Calculated properties

We ran BEEF-vdW on NbTiN (P4/nmm) and found that its elastic constant C33 is 243.6 GPa, its elastic constant C44 is 60.59 GPa, its Poisson's ratio (Hill average) is 0.308, its longitudinal speed of sound in a polycrystal is 6.888 km/s, its transverse speed of sound in a polycrystal is 3.628 km/s and its elastic Debye temperature is 511.8 K.

We ran GGA-PBEsol on Mo₆SnGa (#123) and found that its elastic constant C33 is 268.5 GPa, its elastic constant C44 is 116.3 GPa, its Poisson's ratio (Hill average) is 0.408, its longitudinal speed of sound in a polycrystal is 5.390 km/s, its transverse speed of sound in a polycrystal is 2.125 km/s and its elastic Debye temperature is 286.7 K.